PtPd2Al (Fmmm), +2% uniaxial strain along [100] | EAM (force field) (remark: doubtful) | ΔE vs. the undeformed cell: 1.793 meV/atom | stress along the uniaxial loading direction (positive for tension): 1.963 GPa
InAl7As7P (Cm), -3% biaxial strain in the (100) plane | SevenNet-0 (machine-learned potential) | V/N: 22.9 Å^3/atom
C$_{18}$H$_{12}$Br$_{4}$ (P$\bar{1}$) | PET-MAD-S 1.6+D3(BJ) (machine-learned potential) | minimum optical phonon frequency ω$_{min}$ at the Γ point (imaginary modes negative): 40.22 cm-1
Sc$_{2}$CrNi$_{9}$ (P4/mmm), +1.5% uniaxial strain along [001] | PBEsol | electronic DOS in a window of about ±0.4 eV centered on the Fermi energy: 0.859 states/eV per atom | spin polarization near E$_{F}$: 30.06 % | maximum site-projected spin moment: 1.164 μB | ΔE vs. the undeformed cell: 1.279 meV/atom | stress along the uniaxial loading direction (positive for tension): 2.541 GPa
InGa$_{3}$Al$_{4}$P$_{8}$ (R3m) | PBEsol | V/N: 20.9 Å^3/atom
Sn$_{2}$Si$_{2}$CGe$_{3}$ (Cmm2) | LDA | heat of formation: 0.33 eV atom⁻¹
ZnSiO$_{3}$ (zinc metasilicate) (Pnma) | r2SCAN+D3(BJ) | reciprocal of the direction-averaged inverse hole effective mass: 1.963 m₀ | median energy of optical transitions: 12.80 eV
MgCdMn2Te4 (R3m) | r2SCAN (remark: not the ground state) | bulk modulus K: 40 GPa
HfZr3Se12 (Cm), -1.5% uniaxial strain along [010] | HSE06+D3 | V/N: 23.9 Å^3/atom
BaIn$_{6}$Si$_{2}$ (P4/mmm) | PET-OMAD-S (machine-learned potential) | V/N: 25.3 Å^3/atom
CsBe$_{4}$As$_{3}$ (P4/mmm) | PBEsol | C33: 76.65 GPa | C44: 34.58 GPa | Voigt-Reuss-Hill Poisson ratio ν$_{VRH}$: 0.205 | longitudinal wave velocity of the polycrystalline aggregate: 4.683 km s⁻¹ | transverse elastic wave velocity in the polycrystal: 2.852 km s⁻¹ | Debye temperature Θ$_{D}$ from the average sound velocity: 355.8 K
InGaS$_{3}$ (P6$_{1}$), -4.5% uniaxial strain along [0001], other dimensions held | PBEsol | reciprocal of the direction-averaged inverse hole effective mass: 0.927 m₀ | ΔE vs. the undeformed cell: 10.07 meV/atom | stress along the uniaxial loading direction (positive for tension): -2.964 GPa
Ti$_{2}$Ir (I4/mcm) | PBEsol+SOC | electronic DOS in a window of about ±0.2 eV centered on the Fermi energy: 1.344 states/eV per atom
NbAg (P4/nmm) | r2SCAN | bulk modulus K: 138 GPa
SnS$_{2}$ (tin(IV) sulfide), 2D form, +3% biaxial strain in its plane | LDA | IP: 7.12 eV
ScPd$_{2}$Pb (Fm$\bar{3}$m) | r2SCAN | R at 589 nm: 46.35 % | optical constant n at 589 nm: 1.966 | imaginary part of the refractive index at 589 nm: 2.421 | optical constant n at 193 nm: 1.430 | imaginary part of the refractive index at 193 nm: 2.454
Nb$_{2}$TaC$_{2}$ (C2/c) | HSE06 | heat of formation: -0.72 eV atom⁻¹
MnCdZn$_{2}$ (I4/mmm) | HSE06 | net spin moment: 0.00 μB/atom
CrO2 (R3m) | rev-vdW-DF2 | Hill-averaged shear modulus G$_{H}$: 55.31 GPa | Young's modulus (Voigt–Reuss–Hill average): 140.3 GPa | C11: 466.8 GPa | C12: 154.6 GPa | C13: 13.75 GPa | C33: 57.35 GPa
ScInSe$_{2}$ (P$\bar{3}$m1), on the lattice of ScInTe2 | r2SCAN | bulk modulus K: 18 GPa
Mg$_{2}$In$_{3}$GaO$_{8}$ (R$\bar{3}$m) | r2SCAN0 | V/N: 12.0 Å^3/atom
1T-VTe2 (P-3m1) | MS0 | electronic DOS in a window of about ±0.2 eV centered on the Fermi energy: 0.491 states/eV per atom | average electron speed at the Fermi level: 3.345 10⁵ m/s | spin polarization near E$_{F}$: 61.49 % | maximum site-projected spin moment: 1.555 μB
Ag$_{2}$ZnSiSSe$_{3}$ (Cm) | r2SCAN | lattice parameter a: 10.84 Å | b-axis length: 8.240 Å | cell parameter along the c axis: 8.355 Å | D$_{calc}$: 5.148 g cm⁻³ | avg. NN distance r$_{NN}$: 2.331 Å | conventional unit cell angle β: 90.61 deg
Sn$_{2}$SSe (P$\bar{4}$m2) | GAM (remark: doubtful: it relaxed to a cell whose proportions differ from the given one's by over 8%) | electronic DOS in a window of about ±0.2 eV centered on the Fermi energy: 0.752 states/eV per atom | average electron speed at the Fermi level: 3.418 10⁵ m/s
BaLaAlO$_{4}$ (Imma) | SevenNet-0 (machine-learned potential) | V/N: 16.3 Å^3/atom
Ga$_{7}$P$_{5}$Sb$_{2}$ (R3m), +1.5% biaxial strain in the (10-10) plane | r2SCAN | ΔE vs. the undeformed cell: 4.708 meV/atom | direction-averaged in-plane stress σ$_{ip}$ (positive for tension): 2.257 GPa
Hf$_{4}$Pt$_{3}$Ag (Pm) | r2SCAN | bulk modulus K: 172 GPa
Ta$_{5}$WCo$_{4}$ (P4/mmm) | r2SCAN | electronic DOS in a window of about ±0.2 eV centered on the Fermi energy: 1.042 states/eV per atom
RbGaHf2O6 (P4/mmm) | HSE06 | calculated energy band gap: 3.29 eV
ZnNbF$_{6}$ (Fm$\bar{3}$m), -1% biaxial strain in the (001) plane | vdW-DF-C09 (remark: doubtful: the average over energy may be far from the value at the Fermi level itself, and can even change the other way) | electronic DOS in a window of about ±0.2 eV centered on the Fermi energy: 1.800 states/eV per atom
Ni$_{5}$PdIn$_{9}$ (P31m) | PET-OMat-S (machine-learned potential) | Hill-averaged shear modulus G$_{H}$: 42.65 GPa | Young's modulus (Voigt–Reuss–Hill average): 110.6 GPa | C11: 135.8 GPa | C12: 66.63 GPa | C13: 57.43 GPa | C33: 185.0 GPa
Cd$_{7}$S$_{2}$Se$_{2}$Te$_{3}$ (R$\bar{3}$m) | r2SCAN | heat of formation: -0.52 eV atom⁻¹